Simulation summary

orthorhombic Pt-Cu-Al compound PtCu2Al3 in Cmmm was studied in GGA-PBEsol, where its lowest q = 0 optical phonon frequency ν_opt (minus sign if imaginary) equals 93.35 cm⁻¹.
Ir5Au in P4/mmm was studied in HSE, where its ΔHf equals 0.2 eV/atom.
tetragonal Cs2TiBr5I in I4mm (+1% biaxial strain parallel to (110)) was studied in r2SCANh+SOC, where its atomic volume equals 37 A^3/atom.
rhombohedral ordered MgS0.5Se0.5 in R-3m (under biaxial strain of +1% in the (0001) plane, other dimensions fixed) was studied in GGA-PBEsol, where its strain energy equals 1.954 meV/atom and its mean biaxial stress (tension positive) equals 1.679 GPa.
Within HSE, monoclinic MgZn3S2Te2 in C2 is found to have a shortest bond length from Te to its first coordination sphere of 2.636 Å and a longest Te bond length in the first coordination shell of 2.764 Å.
cubic Zr-In compound Zr3In in Pm-3n was studied in GGA-PBEsol, where its mean density of states in a window of roughly ±0.2 eV centred on EF equals 1.127 states/eV per atom, its VRH shear modulus G equals 53.91 GPa, its Hill Young's modulus EH equals 138.3 GPa, its elastic modulus C11 equals 203.6 GPa, its elastic modulus C12 equals 57.64 GPa and its elastic modulus C44 equals 43.93 GPa.
Within DFT-LDA, BaSeS in Cmcm is found to have a lowest q = 0 optical phonon frequency ν_opt (minus sign if imaginary) of -36.35 cm⁻¹.
tetragonal La-Ir-Al compound LaIr2Al2 in I4/mmm (at the lattice parameters of LaIr2Ga2) was studied in GGA-PBEsol, where its ρ0λ along c equals 8.173 10⁻¹⁶ Ω m².
trigonal tantalum tungsten molybdenum phosphide TaW2MoP4 in P3m1 was studied in mBEEF, where its ΔHf equals -0.5 eV/atom.
rhombohedral La-Zr compound La4Zr in R-3m (at a pressure of 2 GPa) was studied in optB88-vdW, where its mean density of states in a window of roughly ±0.2 eV centred on EF equals 1.426 states/eV per atom.
tetragonal titanium germanide TiGe2 in I4/mmm (at the lattice parameters of MoGe2) was studied in GGA-PBEsol, where its mean density of states in a window of roughly ±0.2 eV centred on EF equals 0.866 states/eV per atom and its mean Fermi velocity ⟨vF⟩ equals 4.323 10⁵ m/s.
Within AM05, orthorhombic Cs3BrCl2 in Cmcm (remark: doubtful: it includes the strain energy of another functional's geometry) is found to have a ΔHf of -1.9 eV/atom.
tetragonal lithium silver indium sulfide LiAgIn2S4 in I-4 (at the lattice parameters of LiAgGa2S4) was studied in AM05, where its calculated direct band gap equals 1.603 eV.
Within rev-vdW-DF2, In2CuAg in Pm (remark: doubtful) is found to have a mean Fermi velocity ⟨vF⟩ of 10.12 10⁵ m/s.
Within r²SCAN, In4AlN5 in R3m is found to have an electron band mass of 0.05 m₀.
orthorhombic HfTi2CuAu2Al3 in Amm2 was studied in GGA-PBEsol, where its θD from the mean sound velocity equals 345.9 K.